Computed values

[r2SCAN meta-GGA] Li10Ir4Ga5 [R-3m]: energy of formation = -0.42 eV per atom
[DFT (PBE)] DyMg7 [Im-3m]: energy of formation = 0.00 eV per atom
[r2SCAN meta-GGA] KLiSrH4 [I4mm]: energy of formation = -0.49 eV per atom
[r2SCAN meta-GGA] Fe4BP [Pmc21]: energy of formation = -0.21 eV per atom
[r2SCAN meta-GGA] RbSn [P4_2/nnm]: energy of formation = -0.18 eV per atom
[r2SCAN meta-GGA] CsFeGeO4 [Cc]: energy of formation = -1.85 eV per atom
[r2SCAN meta-GGA] wurtzstannite Cu2HgGeS4: energy of formation = -0.38 eV per atom
[r2SCAN+rVV10] Se6I2 [C2]: energy of formation = 0.04 eV per atom
[r2SCAN+U] NaSrFe2O6 [P4/mmm]: energy of formation = -1.74 eV per atom
[r2SCAN meta-GGA] Na2CuAlP2 [P-4m2]: energy of formation = -0.57 eV per atom
[r2SCAN+D3] Br [I4_1/amd]: energy of formation = 0.23 eV per atom
[HSE06 hybrid DFT] Ba3Ho2O6 [Cmcm]: energy of formation = -3.01 eV per atom